Simulation summary

With TASK, we obtain for a Si vacancy near the interface of SiO2 on 4H-SiC(11-20) (4H-SiC region, 5.3 Å from interface no. 2, 4 C in the site's first coordination shell) (remark: one site in one model; the defect moves or rebonds away from this site; the same calculation in HSE06 missed its lab check) a U_eff = E(q+1) + E(q−1) − 2E(q) at q = +1 of 0.55 eV, a U_eff = E(q+1) + E(q−1) − 2E(q) at q = 0 of -0.61 eV and a U_eff = E(q+1) + E(q−1) − 2E(q) at q = -1 of 0.93 eV.
Calculations on a neutral Os atom interacting with a neutral Au atom in vacuum (lowest-energy electronic solution found, vs. two non-interacting atoms) with scalar-relativistic CCSD(T) (remark: not checked against measurements; lacks spin-orbit coupling, which matters here) yield a potential energy of interaction with the atoms 1.2 Å apart of 127.1 eV, a potential energy of interaction with the atoms 1.3 Å apart of 80.66 eV, a potential energy of interaction with the atoms 1.4 Å apart of 51.46 eV, a potential energy of interaction with the atoms 1.5 Å apart of 32.78 eV, a potential energy of interaction with the atoms 1.6 Å apart of 20.67 eV and a potential energy of interaction with the atoms 1.8 Å apart of 7.337 eV.
Calculations on an In atom (bonded to 5 O; 2.54 Å from the defect) at an O vacancy holding two H (charge +2; as one H on metal and a hydroxyl; the missing O was bonded to 3 In and 1 Zn; nearest metals Zn at 2.1 Å, In at 2.1 Å, In at 2.2 Å, In at 2.7 Å and Zn at 2.8 Å) in amorphous indium zinc oxide with an atomic In:Zn ratio of 1:3 with r2SCAN meta-GGA (remark: not checked against measurements; a learned potential made the glass; without the cell's charged background, about 0.2 eV higher per unit of positive charge; with the core hole its sign may differ) yield an In 1s binding energy shift in the initial-state approximation, relative to the In mean in the pristine film of 0.20 eV and a change in the atom's initial-state In 1s binding energy on introducing the defect of 0.06 eV.
Calculations on ZnEt2 adsorbed on hydroxylated bixbyite In2O3(111), with 3.4 bridging OH per nm² (adsorbed without dissociation, 0.56/nm²) with r²SCAN+rVV10 (remark: at best metastable, as a reacted form is lower in r2SCAN+rVV10; a bond of the surface opens) yield a shortest interfacial Zn-In bond, adsorbate Zn to substrate In of 2.92 Å, a shortest interfacial Zn-O bond, adsorbate Zn to substrate O of 2.01 Å and a largest Zn-C bond length change upon adsorption of 0.105 Å.
Calculations on a 3-atom Ir cluster on bare monoclinic HfO2(-111) (lowest form found, unreacted with the surface) with GGA-PBEsol (remark: the same calculation in r2SCAN+rVV10 missed its lab check; rests on an intact structure that is metastable against reacting with the surface) yield an energy released per atom when isolated adatoms aggregate into the cluster (positive if exothermic) of 1.90 eV, an adatom detachment energy (one atom, final state an isolated adatom) of 3.03 eV, an E_f/atom, referenced to the bulk metal of 2.97 eV and an average binding energy per atom of the supported cluster, free-atom reference (positive = bound) of 5.41 eV.
Calculations on the ionizing collision of an electron with a free TiF₄(PH₃) molecule producing TiF₃(PH₃) + F⁺ + 2e with PBE0-D3(BJ)//ωB97X-D3(BJ) (remark: not checked against measurements) yield a thermochemical onset at 0 K of 22.77 eV.
With scalar-relativistic PBE0, we obtain for a neutral Sr atom interacting with a neutral La atom in vacuum (most stable electronic state found within the spin-unrestricted approach) (remark: unlike r2SCAN's) a N↑ − N↓ at 2.4 Å separation of 1.
Calculations on the reaction O-H* + MoO2Cl2 → O-MoOCl2(OH)* on amorphous InGaZnO₄ surface bearing 6.9 OH groups per nm² (cell footprint 1.16 nm², gas pressure set to 10 Pa) with transition-state theory on optB88-vdW//r²SCAN+rVV10 (remark: r2SCAN+rVV10 missed its lab check on sticking probabilities; a lower path may exist; one patch of a glass that a learned potential made; the adsorbed molecule has a nearly broken bond; the slab has a lower form; with estimated vibrations) yield a log10 of the rate constant from the adsorbed state in s⁻¹ at 250 °C of 6.5.
With HSE06 hybrid DFT, we obtain for a Si-O• centre near the interface of SiO₂ on Si(110), model 2 (in the amorphous SiO₂, 3.6 Å away from interface 2) (remark: one site in one model; shallow levels aren't counted; a metastable neutral radical may be missing) a stable charge state throughout the Si band gap of -1 e.
With r2SCAN meta-GGA, we obtain for Sr-doped, O-deficient tetragonal ZrO₂ (P42/nmc) with Sr on 3.12% of cation sites and compensating vacancies on 1.56% of O sites (epitaxially strained to the (111) plane of the polar phase at -3% biaxial strain, in its own lowest-energy orientation, single Zr₃₁SrO₆₃ SQS) (remark: the same calculation in r2SCAN+rVV10 missed its lab check; the tetragonal cell is distorted, and is tetragonal only on average) a ΔE vs. polar Pca21 film of -46.2 meV per formula unit.
With r²SCAN+rVV10, we obtain for a coherent rutile TiO₂/GeO₂ multilayer with periodic (001) stacking (1 and 3 cation planes in turn, stress-free, space group Cmmm) (remark: not checked against measurements) an average Ti bond length of 1.940 Å, a shortest Ti bond length of 1.933 Å, a Ti-site ECoN of 6, a max. Ti displacement from ideal site of 0.00 Å, an average Ge bond length of 1.894 Å and a shortest Ge bond length of 1.881 Å.
With rev-vdW-DF2, we obtain for Al/Ru-terminated RuAl(110) with one outermost Al atom replaced by Cl (Cl displaced from the lattice site after relaxation) (remark: this method missed its lab check on pure metals) an incorporation energy of Cl in place of Al (Cl supplied by gaseous HCl minus ½ H₂, displaced atom going to crystalline Al) of 1.38 eV and a seg. energy (ref. like site at depth 4.2 Å, negative favors this site) of -3.33 eV.
With HSE06 + transition-state theory with a kT/h prefactor, we obtain for an O vacancy in the near-interface region of amorphous Al₂O₃ on (001)-oriented bixbyite In₂O₃ (0.0 Å into the bixbyite In2O3 from interface 1, total charge +1, reaction: H in the O vacancy → the vacancy + H on a nearby anion) (remark: one path at one site in one model; not checked against measurements) a log10(kf/s⁻¹) with zero-point energy correction at 125 °C of -11.1 and a log10(kf/s⁻¹) with zero-point energy correction at 400 °C of -1.0.
Calculations on interstitial Mo in zinc monoxide with r²SCAN with HSE06 band edges (remark: a lower state may be missing; less sure for a partly filled d or f shell; an unsure finite-size correction; the host's gap may be too narrow) yield a (3+/2+) CTL above the VBM of 2.37 eV and a (3+/2+) CTL below the CBM of 0.17 eV.
With optB88-vdW//rev-vdW-DF2, we obtain for a (001)-oriented surface of niobium trialuminide [I4/mmm] (outer planes as cut: AlNb/Al2/AlNb/Al2 at depths of 0.0/2.2/4.3/6.5 Å, axes: 3.8 × 3.8 × 8.6 Å) (remark: not checked against measurements) a vacuum work function of 4.62 eV.
Calculations on interstitial P in IrAl [Pm-3m] (most favorable position, P surrounded by 2 Al and 4 Ir atoms) with r2SCAN meta-GGA (remark: the real crystal is probably full of vacancies, unlike this ideal one) yield a partial charge on phosphorus from Bader analysis of -0.99 e and a volume of the P atom's Bader basin of 14.0 Å^3.
With HSE06+D3(BJ), we obtain for an O dangling bond (backed by one Al) with F in place of the O near the interface of amorphous Al2O3 on monolayer MoS2 (in the amorphous Al₂O₃, 0.3 Å away from interface 2) (remark: one site in one model; includes a wider rearrangement of the stack; not checked against measurements) a passivation reaction energy (negative if exothermic) exchanging atoms with F2 molecules and O2 molecules (Fermi level at mid-gap of monolayer MoS2) of -2.82 eV.
With TASK on r²SCAN geometries, we obtain for diamond-structure Si (Fd-3m) in which As replaces 0.781% of the atoms (N_As = 3.9×10²⁰ cm⁻³) (periodically doped with neutral impurities, r2SCAN cell parameters from before doping, excluding SOC) (remark: the same calculation in HSE06 missed its lab check) a Fermi level position above the VBM of 1.164 eV, an electron optical effective mass of 0.325 m0 and an unscreened plasma frequency of 1.28 eV.
Calculations on SiH₂Br₂ on the Mo/Si-terminated (110) surface of tetragonal MoSi₂ with RPBE//rev-vdW-DF2 (remark: the same calculation in rev-vdW-DF2 missed its lab check on binding energies; a pose with a barely broken bond is lower; some starts fell apart, so it may be short-lived) yield a ΔG_ads (harmonic approximation, 200 °C, 10 Pa) of 0.34 eV, a ΔG_ads (harmonic approximation, 300 °C, 10 Pa) of 0.60 eV and a ΔG_ads (harmonic approximation, 400 °C, 10 Pa) of 0.85 eV.
With scalar-relativistic MP2, we obtain for a neutral F atom interacting with a neutral Re atom in vacuum (CM-frame energies, classical scattering off the repulsive wall of the lowest electronic state found) (remark: not checked against measurements) a diffusion cross-section Q⁽¹⁾ at E = 100 eV of 2.89 Å², a diffusion cross-section Q⁽¹⁾ at E = 300 eV of 1.81 Å², a diffusion cross-section Q⁽¹⁾ at E = 1000 eV of 0.978 Å² and a diffusion cross-section Q⁽¹⁾ at E = 3000 eV of 0.484 Å².
Calculations on gaseous c-Si6H12⁺ (doublet, cation of: cyclohexasilane) with ωB97X-D3(BJ) yield a shortest distance between bonded silicon and hydrogen atoms of 1.478 Å, a r_max(Si–H) of 1.488 Å, a minimum bond length d_min(Si–Si) of 2.337 Å and a Si-Si bond length (max.) of 2.427 Å.
With r²SCAN+rVV10, we obtain for a gain peak (mostly the antisymmetric deformation of CH3 bonded to C) in the infrared difference spectrum (after less before, reacting groups only, field normal to the surface, 20 cm-1 line width) of the step N-H* + Hf(NEtMe)4 → N-Hf(NEtMe)3* + HNEtMe on AlN(10-10), with one NH2 on each top Al and one H on each top N (0.9 nm² cell) (remark: noisy force constants; the product may have lower forms) a vibrational frequency in the harmonic approximation of 1471 cm-1.
With ωB97M-V//PBE0-D3(BJ), we obtain for the gas-phase reaction Ti(MeCp)(OtBu)3 → Ti(MeCp)(OtBu)2 + OtBu (remark: not checked against measurements) a DH_298 (bond dissociation enthalpy) of 347.0 kJ mol⁻¹, a Gibbs free energy of reaction at 298 K and 1 bar of 284 kJ mol⁻¹, a Gibbs free energy of reaction at 500 K and 1 bar of 238 kJ mol⁻¹ and a Gibbs free energy of reaction at 700 K and 1 bar of 193 kJ mol⁻¹.
Calculations on H ingress at the Al-terminated (110) face of Al₃Ta (the most weakly bound atom of an adsorbed layer of 10.0 H atoms/nm² (7 per cell), with the others left on the surface, from its most stable site on the surface to that up to 2.15 Å deep, no tunneling) with r²SCAN+rVV10 + harmonic transition-state theory on rescaled rev-vdW-DF2 geometries and vibrations (remark: not checked against measurements) yield a common logarithm of the first-order rate constant (s⁻¹) at 200 °C of 1.9, a common logarithm of the first-order rate constant (s⁻¹) at 300 °C of 3.9 and a common logarithm of the first-order rate constant (s⁻¹) at 400 °C of 5.3.
With scalar-relativistic Hartree-Fock, we obtain for a neutral Se atom interacting with a neutral Re atom in vacuum (lowest-lying state found, central collision (b = 0), energy in the centre-of-mass frame) (remark: not checked against measurements) a closest-approach distance at 1000 eV of 0.677 Å and a closest-approach distance at 3000 eV of 0.501 Å.
With DFT-LDA, we obtain for Pca21-phase HfO₂ doped with 3.12% La and 3.12% Gd (cation-site basis) and containing 1.56% compensating O vacancies (O-site basis) (no applied stress, one SQS realization with cell contents Hf₃₀LaGdO₆₃) (remark: not checked against measurements) an a-axis lattice parameter of 5.203 Å, a cell length b of 4.995 Å and a lattice constant c of 5.033 Å.
Calculations on Cu(111) under a methylated silica monolayer that faces it with 2 metal-bound oxygens and 2 hydroxyl groups per Si8O12 cell (a model of a low-k dielectric) with r²SCAN+rVV10 (remark: not checked against measurements; an idealized interface) yield an energy gained as the hydroxylated monolayer bonds to the metal and releases H2 (positive if favorable) of 0.319 J/m².
With ωB97M-V/SMD//B3LYP-D4, we obtain for Si–O bond cleavage in Si(OH)₂F-OSi(OH)₃ (a cluster model of SiO₂) by H₃PO₄ together with H₃O⁺ in aqueous solution (3 extra explicit H2O, [preassociated etchant] = 1 M, associative mechanism) (remark: this method missed its lab check; the change with temperature is unreliable) an effective activation Gibbs energy at 80 °C (maximum rise above the lowest preceding minimum, reactants included) of 68.4 kJ mol⁻¹, a decadic logarithm of the Eyring–Polanyi rate per bond in s⁻¹ at 80 °C with the pre-formed etchant complex at 1 mol dm⁻³ of 2.8, an effective activation Gibbs energy at 160 °C (maximum rise above the lowest preceding minimum, reactants included) of 87.4 kJ mol⁻¹ and a decadic logarithm of the Eyring–Polanyi rate per bond in s⁻¹ at 160 °C with the pre-formed etchant complex at 1 mol dm⁻³ of 2.4.
With RPBE//rev-vdW-DF2, we obtain for C2H5 adsorbed on Mo/N-terminated β-Mo2N(001) (remark: the same calculation in rev-vdW-DF2 missed its lab check) a formation energy relative to CH₄(g) and H₂(g) of 1.60 eV.
Calculations on oxygen vacancy with incorporated hydrogen near the interface between amorphous Al₂O₃ and the amorphous In₃GaZn₂O₈ beneath it (in the amorphous In₃GaZn₂O₈, 1.3 Å away from interface 1) with r2SCAN meta-GGA (remark: one site in one model; one charge is only metastable; the passivant doesn't stay bonded at the defect; includes a wider rearrangement of the stack; the same calculation in HSE06 missed its lab check) yield a thermodynamic charge-state transition energy (+3/+2) measured from the valence band top of amorphous In₃GaZn₂O₈ of 2.56 eV.
With r²SCAN-D4//ωB97X-D3(BJ), we obtain for the gas-phase dissociation SeMe(NHMe) → SeMe + NHMe (remark: not checked against measurements) a 0 K bond dissociation energy of 2.03 eV.
With HSE06-D3(BJ)//r²SCAN+rVV10, we obtain for the reaction Zn(CH3)* + F* + Al(CH3)3(g) → Zn(CH3)2* + AlF(CH3)2(g) at the added Zn atom (originally bonded to 5 F) on ZnF₂(110) with a single ZnF₂ unit added (1.65 nm² supercell) (remark: not checked against measurements; a state may be metastable) a reaction energy of the ligand's uptake of -0.18 eV.